DFT results

Calculations on Ru2AlSb [Fm-3m] with r2SCAN meta-GGA yield an unscreened Drude plasma frequency ħω_p of 3.60 eV, a first (lowest) plasmon energy of 20.60 eV, an opaque-surface solar absorptance α_sol of 49 %, a visible light transmission (VLT) through a 10 nm film of 26 % and a mean imaginary part of the interband dielectric function from 800 to 2500 nm of 25.